DFT results

Formula; Space group; Case; Theory; Remark; θD from the mean sound velocity [K]
RuW3Ni2Ag2Al8; Fmmm; on the lattice of RuW3Ni2Cu2Al8; GGA-PBEsol; -; 411.4
Ir2FeCr; Pmmm; -; LDA; -; 492.0
CuV4; Fmmm; at p = 12 GPa; r²SCAN; -; 431.7
Cu4CaBaO6; P21/m; -; GGA-PBEsol; -; 294.6
CuScSe2; P3m1; -; r²SCAN; -; 295.6
Na2CsAs; R-3m; -; r²SCAN; -; 177.9
CoRhMo2; P4/mmm; -; HSE; -; 542.2
PbSr5S6; P-31m; -; GAM; -; 284.2
PbTaNO2; P4/mmm; -; GGA-PBEsol; -; 451.9
HgLi2GeS3Se; Cm; -; GGA-PBEsol; -; 226.7
Ni2CuCr; F222; -; MACE-MPA-0 (machine-learned potential); -; 464.9
PdZrSi3; P2/m; -; GGA-PBEsol; -; 449.0
Nb5W4Ta; P4/mmm; -; r²SCAN; doubtful; 276.9
Ga2Li2Se3Te; C2; in the unit cell of Li2Ga2S3Te; GGA-PBEsol; -; 202.2
RhUSb; F-43m; -; r²SCAN; -; 214.2
Ba3CaSe4; P4/mmm; -; GGA-PBEsol; -; 230.1
AlLa2Te; R-3m; -; r²SCAN; -; 212.3
IrKTe2; P-3m1; -; r²SCAN; -; 223.4
CaSrGeO4; Cmcm; -; GGA-PBEsol; -; 570.5
LiH2OCl; Pmma; -; LDA; -; 470.7
AlIn3As2Sb2; Pmm2; -; N12; -; 238.5
MgB2Se4; I4/m; -; r²SCAN; -; 292.4
CaZn2O3; Immm; -; HSE; -; 479.4
NbV2Si; Ama2; -; GGA-PBEsol; -; 440.5
Ru3Cr; Pmmn; -; HSE; -; 574.0
SnHgK2Se4; I-42m; -; LDA; -; 187.8
GaInN2; P3m1; -; r²SCAN; -; 467.9
Hf2ZnAl; Amm2; -; MACE-MPA-0 (machine-learned potential); -; 312.9
Cu3Cr; I4/mmm; -; PET-OMat-S (machine-learned potential); -; 356.4
Ga3PdSr2; P63/mmc; -; PET-MAD-S 1.6 (machine-learned potential); -; 272.8
Mo3Pt5; Cmmm; -; SevenNet-0 (machine-learned potential); -; 261.0
Sr2AsCl; R-3m; -; r²SCAN; -; 236.6